When Sb-121 Moessbauer spectrometry of Cd$_2$Ba$_2$Sb$_3$ (C2/m, monoclinic) is calculated with r²SCAN+rVV10, the mean isomer shift against InSb is 0.56 mm/s.

When TlK$_3$Po$_2$ (Ibam, orthorhombic) is calculated with r²SCAN+rVV10, the mean Bader charge (K) is 0.77 e, the mean Bader charge (Tl) is 0.19 e and the mean Bader charge (Po) is -1.25 e.

When Zn$_3$Ir (Pmmn, orthorhombic) is calculated with DFT (r2SCAN), the reflectance (450 nm) is 53 %, the reflectance (550 nm) is 58 %, the reflectance (633 nm) is 58 % and the reflectance (650 nm) is 57 %.

When SnPO$_4$ (P2$_1$/c, monoclinic) is calculated with r²SCAN shifted to the HSE06 gap, the refractive index at 589 nm (at 26° from c) is 1.79, the refractive index at 589 nm (at 53° from a) is 1.81 and the refractive index at 589 nm (along b) is 1.83.